Ti₂CN(101̄0) surface in No. 164, t_film = 10.4 Å; RPBE (remark: doubtful: it includes the strain energy of another functional's geometry); surface energy: 2.1 J/m²
W₅Mo₂ in No. 12; PET-OMat-S (machine-learned potential) (remark: without LO-TO splitting); highest zone-center phonon frequency: 233 cm⁻¹